reaction Ru(CH2CHCH2)2(cod)* → Ru(CH2CHCH2)(CH2CHCH)(cod)* + H* on Ru(0001) precovered with 1.9 CH2CHCH2 per nm², 1.59 nm² cell, cod: 1,5-cyclooctadiene by RPBE//rev-vdW-DF2 (remark: any barrier to entering the layer is left out) => E_a,app (from the gas-phase reactant) 1.15 eV